cubic AuAl2 (Fm-3m, No. 225), phosphorus in an interstitial position, most stable site, P takes a site of Au and pushes that atom out, P next to 8 Al, host Au displaced off the lattice sites; r²SCAN; shortest P-Al distance 2.56 Å; distance of P from the nearest ideal Au site (a vacated one) 0.22 Å